{"compound": "bare cubic TaN(100), distorted", "system": "surface Ta atom (bonded to 5 N, and to O of the adsorbate; 0.5 Å below the adsorbate-free surface's top heavy atom; one of 2 alike) beside the adsorbed product of the step MoO2Cl2 → MoO2Cl* + Cl*, coverage 0.65 per nm²", "method": "RPBE ΔSCF on r2SCAN+rVV10 geometries", "remark": "its lab check passed, but had no case like this; the thin slab distorts; the surface is metastable, as it has a lower form; the program warned about the relaxation's electronic state; the slab is probably too thin, so it may be 0.4 eV off; its calibration, in a metal, may not carry over; the product may have lower forms", "binding energy of the Ta 4f7/2 photoemission line (zero at the Fermi level, calibrated using one measured line) [eV]": 24.12}